First-principles data

With HSE06, we obtain for CaPb$_{4}$Se$_{5}$ (No. 87) (fixed CaPb$_{4}$S$_{5}$ cell) a strong optical absorption onset E$_{onset}$ at 10 μm⁻¹ of 1.972 eV, a reflectance R at λ = 589 nm of 41.66 %, an index of refraction at 589 nm of 4.510, an optical constant k at λ = 589 nm of 0.751, an index of refraction at 193 nm of 1.349 and an optical constant k at λ = 193 nm of 1.985.

With PBEsol, we obtain for SrBi$_{2}$O$_{6}$ (No. 162) (uniaxial strain ∥ [11$\bar{2}$0]: +2%) a strong optical absorption onset E$_{onset}$ at 10 μm⁻¹ of 2.396 eV, a reflectance R at λ = 589 nm of 20.21 %, an index of refraction at 589 nm of 2.588, an optical constant k at λ = 589 nm of 0.316, an index of refraction at 193 nm of 2.405 and an optical constant k at λ = 193 nm of 0.699.

Calculations on Mg$_{3}$HgSe$_{2}$Te$_{2}$ (No. 38) with r2SCAN yield a strong optical absorption onset E$_{onset}$ at 10 μm⁻¹ of 2.431 eV, a reflectance R at λ = 589 nm of 22.15 %, an index of refraction at 589 nm of 2.754, an optical constant k at λ = 589 nm of 0.241, an index of refraction at 193 nm of 2.121 and an optical constant k at λ = 193 nm of 1.825.

Measurements on unstrained NaAlW2O8 (orthorhombic) find a refractive index of 1.702 (at 589 nm, greatest principal value). Calculations on NaAlW2O8 (P-3m1) (on the lattice of InAlW2O8) with PBEsol yield a strong optical absorption onset E$_{onset}$ at 10 μm⁻¹ of 4.727 eV, a reflectance R at λ = 589 nm of 10.45 %, an index of refraction at 589 nm of 1.955, an optical constant k at λ = 589 nm of 0.000, an index of refraction at 193 nm of 2.016 and an optical constant k at λ = 193 nm of 0.717.

Calculations on chalcopyrite CuBSe$_{2}$ with AM05 yield a strong optical absorption onset E$_{onset}$ at 10 μm⁻¹ of 2.459 eV, a reflectance R at λ = 589 nm of 34.60 %, an index of refraction at 589 nm of 3.856, an optical constant k at λ = 589 nm of 0.053, an index of refraction at 193 nm of 2.573 and an optical constant k at λ = 193 nm of 2.087.

With PBEsol+D3, we obtain for AlBiTe (No. 62) a strong optical absorption onset E$_{onset}$ at 10 μm⁻¹ of 1.636 eV, a reflectance R at λ = 589 nm of 44.86 %, an index of refraction at 589 nm of 4.676, an optical constant k at λ = 589 nm of 1.305, an index of refraction at 193 nm of 1.022 and an optical constant k at λ = 193 nm of 2.051.

Calculations on cubic NO$_{2}$ (No. 204) with DD-r2SCANH yield a strong optical absorption onset E$_{onset}$ at 10 μm⁻¹ of 7.676 eV, a reflectance R at λ = 589 nm of 6.141 %, an index of refraction at 589 nm of 1.659, an optical constant k at λ = 589 nm of 0.000, an index of refraction at 193 nm of 2.038 and an optical constant k at λ = 193 nm of 0.003.

Experiment gives unstrained SnS (orthorhombic) a refractive index of 3.6 (single crystal, infrared, extrapolated to zero wavelength, excluding lattice and free-carrier parts, infrared reflection). With r2SCAN+rVV10, we obtain for β-SnS (No. 63) (uniaxial strain ∥ [010]: -1.6%) a strong optical absorption onset E$_{onset}$ at 10 μm⁻¹ of 1.403 eV, a reflectance R at λ = 589 nm of 49.99 %, an index of refraction at 589 nm of 5.175, an optical constant k at λ = 589 nm of 1.806, an index of refraction at 193 nm of 1.260 and an optical constant k at λ = 193 nm of 2.146.

Calculations on AlSe (Pnnm) with evGW@r2SCAN yield a strong optical absorption onset E$_{onset}$ at 10 μm⁻¹ of 3.641 eV, a reflectance R at λ = 589 nm of 20.42 %, an index of refraction at 589 nm of 2.649, an optical constant k at λ = 589 nm of 0.000, an index of refraction at 193 nm of 2.905 and an optical constant k at λ = 193 nm of 2.090.

Calculations on LaY$_{5}$Sc$_{2}$O$_{12}$ (No. 1) (at 9 GPa) with r2SCAN yield a strong optical absorption onset E$_{onset}$ at 10 μm⁻¹ of 5.541 eV, a reflectance R at λ = 589 nm of 11.58 %, an index of refraction at 589 nm of 2.032, an optical constant k at λ = 589 nm of 0.000, an index of refraction at 193 nm of 2.738 and an optical constant k at λ = 193 nm of 0.687.

Calculations on Na$_{2}$O (No. 62) with r2SCAN yield a strong optical absorption onset E$_{onset}$ at 10 μm⁻¹ of 3.548 eV, a reflectance R at λ = 589 nm of 7.540 %, an index of refraction at 589 nm of 1.757, an optical constant k at λ = 589 nm of 0.000, an index of refraction at 193 nm of 1.796 and an optical constant k at λ = 193 nm of 0.541.

With HSE06, we obtain for H$_{2}$Ca$_{2}$O$_{3}$ (No. 164) (uniaxial strain ∥ [11$\bar{2}$0]: +1.6%) a strong optical absorption onset E$_{onset}$ at 10 μm⁻¹ of 6.667 eV, a reflectance R at λ = 589 nm of 6.233 %, an index of refraction at 589 nm of 1.665, an optical constant k at λ = 589 nm of 0.000, an index of refraction at 193 nm of 2.019 and an optical constant k at λ = 193 nm of 0.099.

Calculations on Rb$_{2}$Ag$_{2}$ZrSe$_{4}$ (No. 21) (at 1 GPa) with TASK yield a strong optical absorption onset E$_{onset}$ at 10 μm⁻¹ of 3.443 eV, a reflectance R at λ = 589 nm of 15.21 %, an index of refraction at 589 nm of 2.279, an optical constant k at λ = 589 nm of 0.000, an index of refraction at 193 nm of 1.862 and an optical constant k at λ = 193 nm of 0.730.

Calculations on As$_{4}$GeS$_{8}$ (No. 216) (at 3 GPa) with HSE06 yield a strong optical absorption onset E$_{onset}$ at 10 μm⁻¹ of 2.340 eV, a reflectance R at λ = 589 nm of 35.09 %, an index of refraction at 589 nm of 3.905, an optical constant k at λ = 589 nm of 0.068, an index of refraction at 193 nm of 1.819 and an optical constant k at λ = 193 nm of 2.154.

Calculations on NaGaTe₂ (P4̄m2) ((001) biaxial strain, ε_∥ = +1%, ε_⊥ = 0) with PBEsol yield a strong optical absorption onset E$_{onset}$ at 10 μm⁻¹ of 2.283 eV, a reflectance R at λ = 589 nm of 27.67 %, an index of refraction at 589 nm of 3.182, an optical constant k at λ = 589 nm of 0.326, an index of refraction at 193 nm of 1.403 and an optical constant k at λ = 193 nm of 2.118.

With PBEsol, we obtain for KAgC2 (P42/mmc) a strong optical absorption onset E$_{onset}$ at 10 μm⁻¹ of 2.808 eV, a reflectance R at λ = 589 nm of 15.03 %, an index of refraction at 589 nm of 2.266, an optical constant k at λ = 589 nm of 0.000, an index of refraction at 193 nm of 1.565 and an optical constant k at λ = 193 nm of 0.680.

As measured, CdO (monteponite (halite type), Fm-3m) has a refractive index of 2.49 (at 589 nm). Calculations on CdO (No. 186) with r2SCAN yield a strong optical absorption onset E$_{onset}$ at 10 μm⁻¹ of 1.729 eV, a reflectance R at λ = 589 nm of 13.30 %, an index of refraction at 589 nm of 1.960, an optical constant k at λ = 589 nm of 0.530, an index of refraction at 193 nm of 1.673 and an optical constant k at λ = 193 nm of 0.587.

Calculations on SnTiO$_{3}$ (No. 167) with LAK yield a strong optical absorption onset E$_{onset}$ at 10 μm⁻¹ of 2.566 eV, a reflectance R at λ = 589 nm of 27.92 %, an index of refraction at 589 nm of 3.238, an optical constant k at λ = 589 nm of 0.086, an index of refraction at 193 nm of 2.086 and an optical constant k at λ = 193 nm of 2.212.

With CAM-B3LYP, we obtain for K$_{2}$LiAgBr$_{2}$Cl$_{2}$ (No. 25) a strong optical absorption onset E$_{onset}$ at 10 μm⁻¹ of 8.063 eV, a reflectance R at λ = 589 nm of 5.541 %, an index of refraction at 589 nm of 1.616, an optical constant k at λ = 589 nm of 0.000, an index of refraction at 193 nm of 1.776 and an optical constant k at λ = 193 nm of 0.000.

Calculations on LiTiPtGa (F-43m) (on the lattice of LiZrPtGa) with HSE06 yield a strong optical absorption onset E$_{onset}$ at 10 μm⁻¹ of 1.926 eV, a reflectance R at λ = 589 nm of 58.74 %, an index of refraction at 589 nm of 6.728, an optical constant k at λ = 589 nm of 2.346, an index of refraction at 193 nm of 1.211 and an optical constant k at λ = 193 nm of 2.592.

Calculations on K2NiF4-type Ba$_{2}$ZrO$_{4}$ with r2SCAN yield a strong optical absorption onset E$_{onset}$ at 10 μm⁻¹ of 4.669 eV, a reflectance R at λ = 589 nm of 12.73 %, an index of refraction at 589 nm of 2.110, an optical constant k at λ = 589 nm of 0.000, an index of refraction at 193 nm of 2.312 and an optical constant k at λ = 193 nm of 1.033.

With PBEsol, we obtain for Ruddlesden-Popper Ba$_{2}$SnO$_{4}$ (No. 139) (under uniaxial strain of +2% in the [110] direction, other dimensions fixed) a strong optical absorption onset E$_{onset}$ at 10 μm⁻¹ of 3.866 eV, a reflectance R at λ = 589 nm of 14.46 %, an index of refraction at 589 nm of 2.227, an optical constant k at λ = 589 nm of 0.000, an index of refraction at 193 nm of 2.216 and an optical constant k at λ = 193 nm of 1.060.

Calculations on Cs$_{2}$H$_{2}$SSe (No. 2) (at 1.5 GPa) with PBEsol yield a strong optical absorption onset E$_{onset}$ at 10 μm⁻¹ of 3.784 eV, a reflectance R at λ = 589 nm of 13.92 %, an index of refraction at 589 nm of 2.190, an optical constant k at λ = 589 nm of 0.000, an index of refraction at 193 nm of 2.174 and an optical constant k at λ = 193 nm of 1.121.

Calculations on Al$_{4}$N$_{3}$P (No. 8) with r2SCAN yield a strong optical absorption onset E$_{onset}$ at 10 μm⁻¹ of 4.278 eV, a reflectance R at λ = 589 nm of 18.80 %, an index of refraction at 589 nm of 2.530, an optical constant k at λ = 589 nm of 0.036, an index of refraction at 193 nm of 2.814 and an optical constant k at λ = 193 nm of 1.448.